First-principles data

- Mg₂SbN₃ [#15]: GGA-PBEsol me* 0.20 m0
- α-cristobalite GeO₂: GGA-PBEsol me* 0.45 m0
- tetragonal YNbO₄: LDA me* 2.03 m0
- ordered ZnSn₀.₅Si₀.₅As₂ [#121]: r²SCAN (remark: doubtful) me* 0.15 m0
- filled β-cristobalite-type CsTaN₂: r²SCAN me* 0.39 m0
- Al2Se5 [C2/m], at 1.5 GPa: rev-vdW-DF2 me* 0.23 m0
- CaSbO₃ [#148]: PBEsol+D3(BJ) me* 0.51 m0
- BaSrZr2O6 [Imm2], +2% uniaxial strain along [100], other dimensions held: r²SCAN me* 0.68 m0